Compound; Symmetry; Theory; Result
Cs2ZnGeS4; Fddd; r²SCAN+rVV10; V/N 30.1 Å³/atom
orthorhombic Co5P2Y; Immm, no. 71; DFT (r2SCAN); "electric field gradient (EFG) Vzz at yttrium nuclei 3.91 ×10²¹ V/m²; EFG asymmetry parameter η at the Y site 0.60; electric field gradient (EFG) Vzz at phosphorus nuclei 3.12 ×10²¹ V/m²; EFG asymmetry parameter η at the P site 0.31"
monoclinic Cl6K3Na2Rb; C2/m, no. 12; r²SCAN + spin-orbit coupling; "spin splitting of the valence band 0.00 meV; linear spin-splitting coefficient for holes 0.00 eV Å; conduction-band spin splitting Δc 0.00 meV; spin-splitting strength α in the conduction band 0.00 eV Å"
tetragonal AcCl6NaPb; P4_2nm, no. 102; r²SCAN+rVV10; "nearest-neighbour Na–Cl distance 2.79 Å; nearest-neighbour Pb–Cl distance 2.86 Å; nearest-neighbour Ac–Cl distance 2.88 Å"
monoclinic Cs2MgSe6U2; C2/m, no. 12; r²SCAN+rVV10; "magnitude of e²qQ/h at the Mg site 0.754 MHz; highest nuclear quadrupole resonance frequency of magnesium 0.217 MHz"
Zr3Zn3C; Fd-3m; DFT (r2SCAN); "nearest-neighbour Zr–C distance 2.30 Å; shortest Zn–Zn bond length 2.61 Å"
tetragonal Fe8Mn4Y; I4/mmm, no. 139; DFT (r2SCAN); formation energy per atom 0.14 eV per atom
La4Ni5Cu2; P2/m; DFT (r2SCAN); "unscreened free-electron (Drude) plasma energy 2.76 eV; minimum unscreened plasma energy over polarizations 2.38 eV; lowest plasmon energy 11.27 eV; solar absorptance of an opaque sample 44 %; luminous transmittance T_lum for a 10 nm thin film 22 %; hyperbolic spectral bandwidth Δ(ħω) 0.00 eV"
triclinic C16H11NO3; P-1, no. 2; hybrid DFT (HSE06); "computed smallest direct gap 1.43 eV; computed Eg^SOC 1.43 eV"
rhombohedral O6PoRa2Sr; R-3, no. 148; hybrid DFT (HSE06); computed bandgap energy 3.34 eV
MnFe4IrSi2; P-4m2; DFT (r2SCAN); "interband ε2 at 3 eV 12; interband ε2 at 5 eV 8.8"
tetragonal AuRh4Ti3; P4/mmm, no. 123; DFT (r2SCAN); computed bandgap energy 0.00 eV
triclinic MnO6TaZn2; P1, no. 1; r²SCAN+U shifted to the HSE06 gap; "refractive index for 589 nm light polarised at an angle of 62° to the a-axis 2.11; refractive index at 589 nm at 9° to the c axis 2.27; refractive index for 589 nm light polarised at an angle of 29° to the a-axis 2.29"
monoclinic Co2P2O7·2H2O; P2_1/c, no. 14; r²SCAN+U; "energy above the convex hull 0.0 meV per atom; density 3.35 g/cc"
Ta4NbRh; Cmmm; DFT (r2SCAN); "C44 86.4 GPa; C55 103 GPa; C66 91.4 GPa"
Cu3Ti2Nb2O12; C2/m; DFT (r2SCAN); V/N 10.8 Å³/atom